DFT results

DFT (r2SCAN) predicts that orthorhombic Ba4PdCu3 [Pmm2] has a number of electrons in occupied 5p states per Ba atom of 6.0, a normalized first moment of the occupied Ba 5p projected density of states about E_F of -14.26 eV, a number of electrons in occupied 4d states per Pd atom of 9.7, a normalized first moment of the occupied Pd 4d projected density of states about E_F of -2.75 eV, a number of electrons in occupied 3d states per Cu atom of 9.9 and a normalized first moment of the occupied Cu 3d projected density of states about E_F of -2.83 eV.

DFT (r2SCAN) gives hexagonal Mg6RhSb2 [P-62m] a number of electrons in occupied 4d states per Rh atom of 9.1, a normalized first moment of the occupied Rh 4d projected density of states about E_F of -1.92 eV, a number of electrons in occupied 5s states per Sb atom of 1.9, a normalized first moment of the occupied Sb 5s projected density of states about E_F of -9.49 eV, a number of electrons in occupied 5p states per Sb atom of 4.8 and a normalized first moment of the occupied Sb 5p projected density of states about E_F of -2.77 eV.

DFT (r2SCAN) predicts that tetragonal NiCo16FeS16 [P4/mmm] has a number of electrons in occupied 3d states per Ni atom of 8.7, a normalized first moment of the occupied Ni 3d projected density of states about E_F of -2.42 eV, a number of electrons in occupied 3d states per Co atom of 7.9, a normalized first moment of the occupied Co 3d projected density of states about E_F of -2.15 eV, a number of electrons in occupied 3d states per Fe atom of 6.9 and a normalized first moment of the occupied Fe 3d projected density of states about E_F of -1.61 eV.

DFT (r2SCAN) gives orthorhombic Rb(O2)2 [Cmce] a number of electrons in occupied 4p states per Rb atom of 6.0, a normalized first moment of the occupied Rb 4p projected density of states about E_F of -10.95 eV, a number of electrons in occupied 2p states per O atom of 4.0 and a normalized first moment of the occupied O 2p projected density of states about E_F of -5.85 eV.

DFT (r2SCAN) predicts that rhombohedral YbAu3Al7 [R-3c] has a number of electrons in occupied 3p states per Al atom of 2.2 and a normalized first moment of the occupied Al 3p projected density of states about E_F of -3.74 eV.

r²SCAN+rVV10 predicts that monoclinic C11H22INO2 [P2_1] has a number of electrons in occupied 2p states per N atom of 2.7, an occupied N 2p band center relative to the valence band maximum of -6.76 eV, a number of electrons in occupied 5p states per I atom of 5.7 and an occupied I 5p band center relative to the valence band maximum of -0.24 eV.

DFT (r2SCAN) predicts that rhombohedral Y3Ag2Zn7 [R-3m] has a number of electrons in occupied 4d states per Y atom of 2.6, a normalized first moment of the occupied Y 4d projected density of states about E_F of -1.90 eV, a number of electrons in occupied 4d states per Ag atom of 9.8, a normalized first moment of the occupied Ag 4d projected density of states about E_F of -5.30 eV, a number of electrons in occupied 3d states per Zn atom of 10 and a normalized first moment of the occupied Zn 3d projected density of states about E_F of -7.40 eV.

r²SCAN+rVV10 predicts that hexagonal NbVSe4 [P-6m2] has a number of electrons in occupied 4d states per Nb atom of 4.1, a number of electrons in occupied 3d states per V atom of 3.8, a normalized first moment of the occupied V 3d projected density of states about E_F of -2.27 eV, a number of electrons in occupied 4p states per Se atom of 4.3 and a normalized first moment of the occupied Se 4p projected density of states about E_F of -3.04 eV.

r²SCAN+U predicts that monoclinic strontium cobaltate [C2/c] has a number of electrons in occupied 3d states per Co atom of 6.9, an occupied Co 3d band center relative to the valence band maximum of -3.31 eV, a number of electrons in occupied 2p states per O atom of 5.0 and an occupied O 2p band center relative to the valence band maximum of -2.31 eV.

DFT (r2SCAN) gives tetragonal K3UO2F5 [I4_1/a] a number of electrons in occupied 2p states per O atom of 4.5, an occupied O 2p band center relative to the valence band maximum of -1.70 eV, a number of electrons in occupied 2p states per F atom of 5.6 and an occupied F 2p band center relative to the valence band maximum of -1.98 eV.

DFT (r2SCAN) predicts that Cu2InSeS2 [Cc] has a number of electrons in occupied 3d states per Cu atom of 9.6, a normalized first moment of the occupied Cu 3d projected density of states about E_F of -2.16 eV, a number of electrons in occupied 5s states per In atom of 1.0, a normalized first moment of the occupied In 5s projected density of states about E_F of -6.58 eV, a number of electrons in occupied 5p states per In atom of 1.6 and a number of electrons in occupied 4p states per Se atom of 4.6.

DFT (r2SCAN) predicts that cubic ScCoIrAl [F-43m] has a number of electrons in occupied 3d states per Sc atom of 2.0, a normalized first moment of the occupied Sc 3d projected density of states about E_F of -2.92 eV, a number of electrons in occupied 3d states per Co atom of 7.9, a normalized first moment of the occupied Co 3d projected density of states about E_F of -2.10 eV, a number of electrons in occupied 5d states per Ir atom of 8.1 and a normalized first moment of the occupied Ir 5d projected density of states about E_F of -3.37 eV.

r²SCAN+U predicts that cubic Ba2FeRuO6 [Fm-3m] has a number of electrons in occupied 2p states per O atom of 5.1 and an occupied O 2p band center relative to the valence band maximum of -2.63 eV.

r²SCAN+rVV10 predicts that triclinic C11H16N4O [P-1] has a number of electrons in occupied 2p states per C atom of 2.8, an occupied C 2p band center relative to the valence band maximum of -5.14 eV, a number of electrons in occupied 1s states per H atom of 0.6, an occupied H 1s band center relative to the valence band maximum of -5.51 eV, a number of electrons in occupied 2p states per O atom of 4.8 and an occupied O 2p band center relative to the valence band maximum of -3.82 eV.

DFT (r2SCAN) predicts that tetragonal Pd4Cu4Zn [I4/mmm] has a number of electrons in occupied 4d states per Pd atom of 9.5, a normalized first moment of the occupied Pd 4d projected density of states about E_F of -2.71 eV, a number of electrons in occupied 3d states per Cu atom of 9.8, a normalized first moment of the occupied Cu 3d projected density of states about E_F of -2.41 eV, a number of electrons in occupied 3d states per Zn atom of 10 and a normalized first moment of the occupied Zn 3d projected density of states about E_F of -7.23 eV.

r²SCAN+rVV10 predicts that monoclinic RuRhSb6 [C2/m] has a number of electrons in occupied 5p states per Sb atom of 3.2 and a normalized first moment of the occupied Sb 5p projected density of states about E_F of -2.71 eV.

r²SCAN+rVV10 predicts that monoclinic B4O5F2 [C2/m] has a number of electrons in occupied 2p states per B atom of 1.0, an occupied B 2p band center relative to the valence band maximum of -5.31 eV, a number of electrons in occupied 2p states per O atom of 4.9, an occupied O 2p band center relative to the valence band maximum of -3.37 eV, a number of electrons in occupied 2p states per F atom of 5.5 and an occupied F 2p band center relative to the valence band maximum of -4.33 eV.

DFT (r2SCAN) gives tetragonal Pd9Sn2Sb [P4/mmm] a number of electrons in occupied 5s states per Sb atom of 1.6, a normalized first moment of the occupied Sb 5s projected density of states about E_F of -10.15 eV, a number of electrons in occupied 5p states per Sb atom of 3.0 and a normalized first moment of the occupied Sb 5p projected density of states about E_F of -5.13 eV.

DFT (r2SCAN) predicts that tetragonal Ba2Zn4Ga3Si [P-4m2] has a number of electrons in occupied 4p states per Ga atom of 3.1, a normalized first moment of the occupied Ga 4p projected density of states about E_F of -2.16 eV, a number of electrons in occupied 3p states per Si atom of 3.5 and a normalized first moment of the occupied Si 3p projected density of states about E_F of -2.61 eV.

DFT (r2SCAN) gives orthorhombic Ba2Ga3Si [Fmmm] a number of electrons in occupied 5p states per Ba atom of 6.0, a normalized first moment of the occupied Ba 5p projected density of states about E_F of -13.70 eV, a number of electrons in occupied 4s states per Ga atom of 1.1, a normalized first moment of the occupied Ga 4s projected density of states about E_F of -6.56 eV, a number of electrons in occupied 4p states per Ga atom of 2.6 and a normalized first moment of the occupied Ga 4p projected density of states about E_F of -2.37 eV.

DFT (r2SCAN) gives monoclinic MgV2Rh3Sb3 [Cc] a number of electrons in occupied 3d states per V atom of 3.8, an occupied V 3d band center relative to the valence band maximum of -1.61 eV, a number of electrons in occupied 4d states per Rh atom of 8.5, an occupied Rh 4d band center relative to the valence band maximum of -3.02 eV, a number of electrons in occupied 5s states per Sb atom of 1.6 and an occupied Sb 5s band center relative to the valence band maximum of -10.01 eV.

r²SCAN+U predicts that orthorhombic FrNiPdF5 [Imma] has a number of electrons in occupied 3d states per Ni atom of 8.1, an occupied Ni 3d band center relative to the valence band maximum of -3.17 eV, a number of electrons in occupied 4d states per Pd atom of 8.4, an occupied Pd 4d band center relative to the valence band maximum of -1.98 eV, a number of electrons in occupied 2p states per F atom of 5.7 and an occupied F 2p band center relative to the valence band maximum of -4.64 eV.

r²SCAN+rVV10 predicts that hexagonal Co2AsTe2 [P6_3/mmc] has a number of electrons in occupied 5s states per Te atom of 1.9, a normalized first moment of the occupied Te 5s projected density of states about E_F of -11.72 eV, a number of electrons in occupied 5p states per Te atom of 4.1 and a normalized first moment of the occupied Te 5p projected density of states about E_F of -3.57 eV.

DFT (r2SCAN) gives NaYb(BH4)4 [C2/c] a number of electrons in occupied 5d states per Yb atom of 1.8, an occupied Yb 5d band center relative to the valence band maximum of -2.70 eV, a number of electrons in occupied 4f states per Yb atom of 13.1, an occupied Yb 4f band center relative to the valence band maximum of -1.36 eV, a number of electrons in occupied 2p states per B atom of 2.7 and an occupied B 2p band center relative to the valence band maximum of -1.49 eV.

DFT (r2SCAN) gives orthorhombic Gd2RhAu [Amm2] a number of electrons in occupied 5d states per Au atom of 9.5 and a normalized first moment of the occupied Au 5d projected density of states about E_F of -5.42 eV.

r²SCAN+U gives monoclinic Ca3EuV4O12 [Pm] a number of electrons in occupied 5d states per Eu atom of 1.0, a normalized first moment of the occupied Eu 5d projected density of states about E_F of -4.83 eV, a number of electrons in occupied 4f states per Eu atom of 6.5, a normalized first moment of the occupied Eu 4f projected density of states about E_F of -0.80 eV, a number of electrons in occupied 3d states per V atom of 3.0 and a normalized first moment of the occupied V 3d projected density of states about E_F of -4.12 eV.

DFT (r2SCAN) predicts that hexagonal Zr6PtIn2 [P-62m] has a number of electrons in occupied 5p states per In atom of 2.5 and a normalized first moment of the occupied In 5p projected density of states about E_F of -1.99 eV.

DFT (r2SCAN) gives monoclinic Sr2MgIn2 [C2/m] a number of electrons in occupied 5s states per In atom of 1.5, a normalized first moment of the occupied In 5s projected density of states about E_F of -5.26 eV, a number of electrons in occupied 5p states per In atom of 3.2 and a normalized first moment of the occupied In 5p projected density of states about E_F of -1.29 eV.

DFT (r2SCAN) gives cubic YbMgTl2 [Fm-3m] a number of electrons in occupied 6p states per Tl atom of 2.2 and a normalized first moment of the occupied Tl 6p projected density of states about E_F of -2.35 eV.

DFT (r2SCAN) predicts that orthorhombic Ta14NbIr [Cmmm] has a number of electrons in occupied 5d states per Ta atom of 4.0, a normalized first moment of the occupied Ta 5d projected density of states about E_F of -1.84 eV, a number of electrons in occupied 4d states per Nb atom of 4.4, a normalized first moment of the occupied Nb 4d projected density of states about E_F of -1.78 eV, a number of electrons in occupied 5d states per Ir atom of 7.8 and a normalized first moment of the occupied Ir 5d projected density of states about E_F of -3.58 eV.

r²SCAN+rVV10 gives tetragonal ordered In0.5Ga0.25Al0.25S [I-4] a number of electrons in occupied 3p states per Al atom of 1.6, a number of electrons in occupied 3p states per S atom of 4.7 and an occupied S 3p band center relative to the valence band maximum of -3.37 eV.

DFT (r2SCAN) predicts that tetragonal Sm2Pd2Pb [P4/mbm] has a number of electrons in occupied 5d states per Sm atom of 2.1, a normalized first moment of the occupied Sm 5d projected density of states about E_F of -2.47 eV, a number of electrons in occupied 4d states per Pd atom of 9.3, a normalized first moment of the occupied Pd 4d projected density of states about E_F of -3.35 eV, a number of electrons in occupied 6s states per Pb atom of 1.6 and a normalized first moment of the occupied Pb 6s projected density of states about E_F of -8.89 eV.